Q³ α-cristobalite SiO2(101) surface (4.9 SiOH nm⁻²), band of the O-H stretch of weakly hydrogen-bonded OH bonded to Si (one mode per cell) at the reacting site before the step O-SiMe3* + SiH2(NEt2)2 → O-SiH2(NEt2)* + SiMe3(NEt2) (earlier: SiMe3(NMe2) binds at O-H and loses NMe2 as HNMe2), 1.6 nm² cell; rev-vdW-DF2 (remark: not checked against measurements); infrared intensity (per cell, field normal to the surface) 16 km/mol
H-terminated Si(111) (apart from the reaction site), band of the antisymmetric B-H stretch of BH2 bonded to Si (one mode per cell) at the reacting site after the step BH3(g) → BH2* + H* (at two neighbouring top atoms (bare Si and bare Si)), 1.2 nm² cell; r2SCAN+rVV10 (remark: not checked against measurements; the product may have lower forms); infrared intensity (per cell, field normal to the surface) 0.0 km/mol
amorphous HfO2 with 6.7 OH per nm², band of the Hf-O stretch of OH bonded to two Hf (the higher in wavenumber of 2 such; 2 modes per cell) at the reacting site after the step O-HfCl3* + H2O → O-HfCl2(OH)* + HCl (earlier: HfCl4 binds at O-H and loses Cl as HCl), 1.2 nm² cell; r2SCAN+rVV10 (remark: not checked against measurements; one small patch, and a learned potential made the glass; the product may have lower forms; less sure, as it couples to atoms that were held); infrared intensity (per cell, field normal to the surface) 26 km/mol
β-Si3N4(0001) with 6.0 OH and 6.0 NH per nm², band of the O-H stretch of hydrogen-bonded OH bonded to Si (2 modes per cell) at the reacting site before the step O-H* + SiMe3(NMe2) → O-SiMe3* + HNMe2, 1.5 nm² cell; r2SCAN+rVV10 (remark: not checked against measurements); infrared intensity (per cell, field normal to the surface) 8.7 km/mol
amorphous InGaZnO4 with 6.9 OH per nm², band of the O-H stretch of hydrogen-bonded OH bonded to In and Zn (one mode per cell) at the reacting site before the step O-H* + AlMe3 → O-AlMe2* + CH4, 1.2 nm² cell; GGA-PBEsol (remark: not checked against measurements; one small patch, and a learned potential made the glass); infrared intensity (per cell, field normal to the surface) 7.7 km/mol
hydroxylated α-Al2O3(0001), with 15.3 bridging OH per nm², band of the O-H stretch of hydrogen-bonded OH bonded to two Al (2 modes per cell) at the reacting site before the step O-H* + (O)2MoF4* → (O)3MoF3* + HF (earlier: MoF6 binds at O-H and loses F as HF, then the grafted group loses F as HF to another O-H), 1.4 nm² cell; r2SCAN+rVV10 (remark: not checked against measurements); infrared intensity (per cell, field normal to the surface) 50 km/mol
Mo(110) (clean), band of the skeletal bend at B bonded to two F and Mo (the lower in wavenumber of 2 such; one mode per cell) at the reacting site before the step F* + BF2* → BF3 (earlier: BF3 dissociates at its bond to F), 1.1 nm² cell; rev-vdW-DF2 (remark: not checked against measurements); infrared intensity (per cell, field normal to the surface) 0.2 km/mol
AlN(10-10) (bare), band of the antisymmetric Al-N stretch of N bonded to three Al and Si (mixed with the skeletal bend at Al bonded to four N; the higher in wavenumber of 2 such; 2 modes per cell) at the reacting site after the step SiMe3(NMe2) → SiMe3* + NMe2*, 0.9 nm² cell; GGA-PBEsol (remark: not checked against measurements; the product may have lower forms; rough, from few k-points); infrared intensity (per cell, summed over both in-plane directions) 500 km/mol
Ir(111) (clean), band of the rock of CH3 bonded to C (the 3rd highest in wavenumber of 3 such; 4 modes per cell) at the reacting site before the step ZnEt* → Zn* + Et* (earlier: ZnEt2 dissociates at its bond to Et), 1.0 nm² cell; r2SCAN+rVV10 (remark: not checked against measurements; noisy force constants); infrared intensity (per cell, field normal to the surface) 1.4 km/mol